Simulation summary

Within r2SCAN meta-GGA, the (111) surface of Rb2B12H12 (space group Fm-3) (ending in 3 H over Rb) is found to have a half the trace of the surface stress tensor (tensile positive) of 0.1 N/m. Within r2SCAN meta-GGA, a tetragonal HfRh4SiZn2(112) slab (space group P4/mmm, No. 123) (terminated by 2 Rh, with HfZn2Si beneath) is found to have a half the trace of the surface stress tensor (tensile positive) of 3.3 N/m. a tetragonal IrMoTa6(101) slab (space group I4/mmm, No. 139) (terminated by half a layer of Ir, with Ta beneath) was studied in r2SCAN meta-GGA, where its half the trace of the surface stress tensor (tensile positive) equals 3.2 N/m. Within r2SCAN meta-GGA, a monoclinic Bi2O6Ru(20-1) slab (space group C2/m, No. 12) (O-terminated, with O, O and RuO beneath) is found to have a half the trace of the surface stress tensor (tensile positive) of 0.4 N/m. Within r2SCAN meta-GGA, a hexagonal Mo3Se3Tl(10-10) slab (space group P63/m, No. 176) (Se-terminated, with Tl beneath) is found to have a half the trace of the surface stress tensor (tensile positive) of 0.2 N/m. Within r2SCAN meta-GGA, a cubic TeV3(110) slab (space group Pm-3n, No. 223) (terminated by half a layer of Te, with V beneath) is found to have a half the trace of the surface stress tensor (tensile positive) of 3.5 N/m. Within r2SCAN+rVV10, a CuPt-ordered AsIn2Sb(11-20) slab (space group R3m, No. 160) (AsIn2Sb-terminated, with AsIn2Sb beneath) is found to have a half the trace of the surface stress tensor (tensile positive) of 0.6 N/m. Within r2SCAN meta-GGA, an orthorhombic Al9La2Rh3(110) slab (space group Cmcm, No. 63) (Al-terminated, with LaRh2Al5 beneath) is found to have a half the trace of the surface stress tensor (tensile positive) of 2.2 N/m.